[optB88-vdW//rev-vdW-DF2] elementary step CH3OH* → CH3* + OH* on the Ir(211) surface precovered by acetylacetonate (1.6 per nm²), 1.82 nm² cell, acac: acetylacetonate (remark: the same calculation in rev-vdW-DF2 missed its lab check on clean surfaces' barriers; the layer has a lower arrangement that the search missed; the barrier may be too high, as the path starts above the reactants' lowest state; the search may have missed a lower arrangement of the layer; the clean surface's cell may differ in width): coverage-induced shift of the transition-state energy from its clean-surface value, both relative to the gas phase = 0.17 eV
[optB88-vdW//rev-vdW-DF2] reaction Rh(C2H4)2(Cp)* + H* → Rh(C2H4)2* + CpH* on Rh(111) precovered with 12.7 H per nm², 1.57 nm² cell (remark: the same calculation in rev-vdW-DF2 missed its lab check on clean surfaces' barriers; the barrier may be too high, as the path starts above the reactants' lowest state; only an estimate, as no saddle converged; the clean surface's cell may differ in width; the clean surface's value is doubtful): coverage-induced shift of the transition-state energy from its clean-surface value, both relative to the gas phase = 1.52 eV
[r²SCAN+rVV10//rev-vdW-DF2] reaction Ru(cymene)(tmm)* → Ru(cyclo[C(CH(CH3)2)CHCHC(CH2)CHCH])(tmm)* + H* on Ru(0001) precovered with 7.5 NH per nm², 1.59 nm² cell, cymene: p-cymene, tmm: trimethylenemethane (remark: the same calculation in rev-vdW-DF2 missed its lab check on clean surfaces' barriers; the layer has a lower arrangement that the search missed; it binds differently on the clean surface): coverage-induced shift of the transition-state energy from its clean-surface value, both relative to the gas phase = 1.19 eV
[RPBE//rev-vdW-DF2] the reaction Mo((CH3)3CN)2(N(CH3)2)2* → Mo((CH3)3CN)2(N(CH3)2)* + N(CH3)2* on Mo(110) precovered with 5.7 CH3 per nm², 1.75 nm² cell (remark: the saddle has no imaginary mode on a rigid slab; getting through the layer probably has a higher barrier; it binds differently on the clean surface): coverage-induced shift of the transition-state energy from its clean-surface value, both relative to the gas phase = 4.68 eV